Computed values

2×1-reconstructed Ge(001), otherwise H-terminated, reaction Ge2H6(g) → GeH3* + GeH3* (dissociative adsorption; GeH3 goes to the Ge atom and GeH3 to the Si atom) at the two atoms of one dimer (bare Ge and bare Si), 2.56 nm² slab cell
functional: transition-state theory on r2SCAN+rVV10
remark: this method missed its lab check on barriers
base-10 logarithm of the per-site rate (s⁻¹, per free site) of barrier crossing from the gas at 1 Torr and 300 °C: -0.7
base-10 logarithm of the per-site rate (s⁻¹, per free site) of barrier crossing from the gas at 1 Torr and 400 °C: -0.4
base-10 logarithm of the per-site rate (s⁻¹, per free site) of barrier crossing from the gas at 1 Torr and 500 °C: -0.1
log k (base 10, s⁻¹) referenced to the adsorbed state, T = 300 °C: 5.7
log k (base 10, s⁻¹) referenced to the adsorbed state, T = 400 °C: 6.6
log k (base 10, s⁻¹) referenced to the adsorbed state, T = 500 °C: 7.4